Calculations on an ordered alloy with Sc on 1 of 2 Al sites in AlN (P63mc) (wurtzite structure, neutral AlScN2 cell of symmetry P3m1, Sc fills whole (0001) planes, in shear on (10-10) along [-12-10], other stresses relaxed) with HSE06 on r2SCAN geometries (remark: on a coarse k-mesh that may miss the band edges) yield an E_g at the highest stress reached in r2SCAN (highest filled to lowest empty state, 0 if the impurity supplies carriers) of 4.12 eV.
Calculations on the Σ53 (720)[001] symmetric tilt grain boundary in diamond-cubic Si with r²SCAN (remark: from thin grains and few k-points, so it can be tenths of an eV off) yield a theoretical band-gap energy of 0.93 eV.